Computed values

underdense amorphous InGaZnO4 of density 4.75 g/cm³, O atom (bonded to 1 In and 2 Zn; to 1 In and 3 Zn without the defect; 1.69 Å from the defect) at interstitial H (charge -1; as a hydroxyl; nearest metals Ga at 2.4 Å, In at 2.5 Å, Zn at 2.7 Å, In at 2.9 Å and In at 3.0 Å)
functional: HSE06 on r2SCAN geometries
remark: such values missed their lab check; a learned potential made the glass; metals trap two of the electrons, and in HSE06 such forms are almost never as stable as charge +1
¹⁷O quadrupole coupling constant (C_Q): 3.28 MHz